DFT results

- N2O* on Mo(110) with C5H5 preadsorbed at 2.3 nm⁻², in-plane cell area 1.75 nm²: r2SCAN+rVV10//rev-vdW-DF2 (remark: the same calculation in rev-vdW-DF2 missed its lab check on clean surfaces; an adsorbed state may be short-lived; it may split as it lands) binding energy to the surface (negative if bound) -3.50 eV
- TaCl5 adsorption on fluorinated rutile-phase TiO2(110) (5.2 F_t and 5.2 F_br per nm²), molecularly adsorbed at 0.87 per nm²: ωB97M-V//r2SCAN+rVV10 (remark: not checked against measurements; depends on the slab's thickness; the surface is metastable, as it has a lower form) ΔE_ads (negative means binding) -0.77 eV
- N2* on Al-terminated D0₂₃ (tI16) ZrAl3(110): r2SCAN+rVV10//rev-vdW-DF2 (remark: the same calculation in rev-vdW-DF2 missed its lab check) binding energy to the surface (negative if bound) -0.64 eV, ΔE_form (ref. NH3(g) and H2(g)) 1.35 eV
- cyclo[CH2CH2CH2CH2CH2CH2] adsorbed on Ir(100): rev-vdW-DF2 (remark: this method missed its lab check) binding energy to the surface (negative if bound) -0.73 eV, ΔE_form (ref. CH4(g) and H2(g)) 3.08 eV
- SiH2Cl2 on GaAs(100)-(2×2) whose outermost layer consists of As-S pairs, molecularly adsorbed at 0.78 per nm²: ωB97M-V//r2SCAN+rVV10 (remark: not checked against measurements) ΔE_ads (negative means binding) -0.64 eV
- cyclo[CH2CHCHCH2CHCHCHCH]* on Rh(100): r2SCAN+rVV10//rev-vdW-DF2 (remark: the same calculation in rev-vdW-DF2 missed its lab check) binding energy to the surface (negative if bound) -4.33 eV, ΔE_form (ref. CH4(g) and H2(g)) 6.31 eV
- Sc(Me-amd)Cp2 adsorbed on Sc/Si-terminated ScSi(010) (axes c < a < b), Me-amd: N,N'-dimethylacetamidinate: r2SCAN+rVV10//rev-vdW-DF2 (remark: the same calculation in rev-vdW-DF2 missed its lab check; an adsorbate's ring lies on the surface, and has nearly left its metal; some starts fell apart, so it may be short-lived) binding energy to the surface (negative if bound) -2.67 eV, E_f (vs. Sc(s), CH4(g), NH3(g), H2(g)) 11.60 eV
- Hf(NEtMe)4 adsorbed on fluorinated β-Ga2O3(010), with 2.9 terminal F and 8.7 bridging F per nm², coverage 0.49 per nm², intact: rev-vdW-DF2//r2SCAN+rVV10 (remark: not checked against measurements; the surface is metastable, as it has a lower form; a bond of the surface opens) ΔE_ads (negative means binding) -3.16 eV
- RuF5 adsorbed on the CH3-precovered Al-terminated RuAl(100) surface (5.6 CH3/nm²), in-plane cell area 1.07 nm²: r2SCAN+rVV10//rev-vdW-DF2 (remark: the same calculation in rev-vdW-DF2 missed its lab check on clean surfaces; the layer rearranges into a higher form than its reference, and a lower one may exist) binding energy to the surface (negative if bound) -7.74 eV
- Si2Cl6 over fluorinated c-Y2O3(111) (bixbyite, 3.1 F_br per nm²), molecularly adsorbed at 0.52 per nm²: HSE06-D3//r2SCAN+rVV10 (remark: not checked against measurements; at best metastable, as a reacted form is lower in r2SCAN+rVV10) ΔE_ads (negative means binding) -2.70 eV
- MoO2Br2 on Mo3Si(110) with Si termination and an Br precoverage of 7.4 per nm², in-plane cell area 1.35 nm²: RPBE//rev-vdW-DF2 (remark: the same calculation in rev-vdW-DF2 missed its lab check on clean surfaces) binding energy to the surface (negative if bound) 0.20 eV
- SiH3N(CH3)2 adsorbed on Si-terminated TaSi2(10-12) precovered with 7.9 Br per nm², 1.53 nm² cell: RPBE//rev-vdW-DF2 (remark: the same calculation in rev-vdW-DF2 missed its lab check on clean surfaces; the surface itself rearranges; an adsorbed state may be short-lived; it may split as it lands; the layer has a lower arrangement that the search missed; may include a further rebuilding of the surface) binding energy to the surface (negative if bound) 0.20 eV
- SiMe3(NMe2) adsorbed on fluorinated α-Al2O3(0001), with 5.1 terminal F and 5.1 bridging F per nm², molecularly adsorbed at 0.73 per nm²: r2SCAN+rVV10 (remark: not checked against measurements; a bond of the surface opens) ΔE_ads (negative means binding) -1.66 eV
- Nb(CH3)3Cl2 adsorbed on Si-terminated NbSi2(10-12) precovered with 13.7 Si per nm², 1.53 nm² cell: RPBE//rev-vdW-DF2 (remark: the same calculation in rev-vdW-DF2 missed its lab check on clean surfaces; an adsorbed state may be short-lived; a ligand has nearly left the adsorbed molecule; the layer has a lower arrangement that the search missed) binding energy to the surface (negative if bound) 0.30 eV, adsorption energy difference from the bare surface (positive if weaker) -0.11 eV
- Ru(Me-amd)2(CO)2 adsorbed on Ru/Si-terminated CsCl-type RuSi(110), Me-amd: N,N'-dimethylacetamidinate: RPBE//rev-vdW-DF2 (remark: the same calculation in rev-vdW-DF2 missed its lab check) binding energy to the surface (negative if bound) 1.22 eV
- N2O on chlorinated monoclinic HfO2(-111) with 2.3 singly coordinated (terminal) and 6.9 bridging Cl per nm², molecularly adsorbed at 0.76 per nm²: HSE06-D3//r2SCAN+rVV10 (remark: not checked against measurements) ΔE_ads (negative means binding) -0.24 eV
- PH3 adsorbate on the clean (10-10) surface of ruthenium, molecularly adsorbed at 1.09 per nm²: rev-vdW-DF2 (remark: the same calculation in r2SCAN+rVV10 missed its lab check; at best metastable, as a reacted form is lower in r2SCAN+rVV10) ΔE_ads (negative means binding) -1.71 eV
- MoO2Cl2 adsorbed on AlN(10-10), with one F on each top Al and one H on each top N, molecularly adsorbed at 1.08 per nm²: RPBE-D3//r2SCAN+rVV10 (remark: not checked against measurements) ΔE_ads (negative means binding) -0.64 eV
- CH3 on Al/Ir-terminated IrAl(110) in the presence of preadsorbed PF3 (2.9 × 10¹⁴ cm⁻²), in-plane cell area 1.02 nm²: r2SCAN+rVV10//rev-vdW-DF2 (remark: the same calculation in rev-vdW-DF2 missed its lab check on clean surfaces) binding energy to the surface (negative if bound) -1.91 eV, adsorption energy difference from the bare surface (positive if weaker) 0.02 eV
- TaF5(ads) on Al3Ta(110) with Al termination and a precoverage of 17.2 Al/nm², in-plane cell area 1.4 nm²: r2SCAN+rVV10//rev-vdW-DF2 (remark: the same calculation in rev-vdW-DF2 missed its lab check on clean surfaces) binding energy to the surface (negative if bound) -1.11 eV, adsorption energy difference from the bare surface (positive if weaker) 1.46 eV
- Cl* on Si-terminated IrSi(011) (b < a < c) pre-covered with 12.7 F nm⁻², in-plane cell area 1.57 nm²: r2SCAN+rVV10//rev-vdW-DF2 (remark: the same calculation in rev-vdW-DF2 missed its lab check on clean surfaces; the surface itself rearranges; the layer rearranges into a lower form than its reference; an adsorbed state may be short-lived; the search may have missed a lower arrangement of the layer; may include a further rebuilding of the surface; the layer is metastable) binding energy to the surface (negative if bound) -2.41 eV, adsorption energy difference from the bare surface (positive if weaker) 1.39 eV
- CO on Al/Rh-terminated RhAl(110) in the presence of preadsorbed Al(CH3) (5.9 × 10¹⁴ cm⁻²), in-plane cell area 1.01 nm²: r2SCAN+rVV10//rev-vdW-DF2 (remark: the same calculation in rev-vdW-DF2 missed its lab check on clean surfaces; the layer rearranges into a higher form than its reference, and a lower one may exist) binding energy to the surface (negative if bound) -1.22 eV, adsorption energy difference from the bare surface (positive if weaker) 0.84 eV
- CH3NC(CH3)NCH2 adsorbed on the Co/Si-terminated CoSi2(110) surface: RPBE//rev-vdW-DF2 (remark: the same calculation in rev-vdW-DF2 missed its lab check) binding energy to the surface (negative if bound) -2.04 eV, ΔEf (vs. CH4(g), NH3(g), H2(g)) 4.75 eV
- acetic acid adsorbed on bare ZrN(100), coverage 0.73 per nm², intact: r2SCAN+rVV10 (remark: this method missed its lab check; at best metastable, as a reacted form is lower in r2SCAN+rVV10) ΔE_ads (negative means binding) -1.76 eV
- cyclo[C(CH3)(SiI3)CHCHCHCH]* on Si-terminated HfSi(210) (b < c < a setting): rev-vdW-DF2 (remark: this method missed its lab check; an adsorbate has partly split; some starts fell apart, so it may be short-lived) binding energy to the surface (negative if bound) -2.51 eV, formation energy relative to CH4(g), SiH4(g), HI(g) and H2(g) 1.88 eV
- AlI3 on Al3Ti(110) with Al termination and an F precoverage of 15.0 per nm², in-plane cell area 1.4 nm²: r2SCAN+rVV10//rev-vdW-DF2 (remark: the same calculation in rev-vdW-DF2 missed its lab check on clean surfaces; the surface itself rearranges; it may split as it lands; the layer has a lower arrangement that the search missed; may include a further rebuilding of the surface) binding energy to the surface (negative if bound) -1.40 eV
- Al(CH3)2Cl adsorbed on Al/Ni-terminated NiAl(110) precovered with 1.2 iPr-dad per nm², 1.64 nm² cell, iPr-dad: 1,4-diisopropyl-1,4-diazabutadiene: optB88-vdW//rev-vdW-DF2 (remark: the same calculation in rev-vdW-DF2 missed its lab check on clean surfaces) binding energy to the surface (negative if bound) -1.51 eV
- NH2 on the clean TiO2-terminated tetragonal SrTiO3(001) surface, molecularly adsorbed at 0.83 per nm²: ωB97M-V//r2SCAN+rVV10 (remark: not checked against measurements; the real surface's reconstruction is left out) ΔE_ads (negative means binding) -1.08 eV
- Si2H6 on Ni/Si-terminated NiSi(111) in the presence of preadsorbed PF3 (2.6 × 10¹⁴ cm⁻²), in-plane cell area 1.16 nm²: rev-vdW-DF2 (remark: this method missed its lab check on clean surfaces) binding energy to the surface (negative if bound) -0.39 eV
- Al(CH3)2Cl(ads) on (Al,Sc)-terminated Al3Sc(111) with Br preadsorbed at 7.7 nm⁻², in-plane cell area 1.16 nm²: RPBE//rev-vdW-DF2 (remark: the same calculation in rev-vdW-DF2 missed its lab check on clean surfaces) binding energy to the surface (negative if bound) 0.17 eV
- Ta(NMe2)5 adsorbed on Ge(100)-(2×1), with one OH and one H on each dimer, and every OH on the same side of the row, molecularly adsorbed at 0.78 per nm²: HSE06-D3//r2SCAN+rVV10 (remark: not checked against measurements; at best metastable, as a reacted form is lower in r2SCAN+rVV10) ΔE_ads (negative means binding) -1.02 eV
- HI adsorbed on Al-terminated θ-CuAl2(001) precovered with 19.2 H per nm², 1.46 nm² cell: optB88-vdW//rev-vdW-DF2 (remark: the same calculation in rev-vdW-DF2 missed its lab check on clean surfaces; the surface itself rearranges) binding energy to the surface (negative if bound) -0.27 eV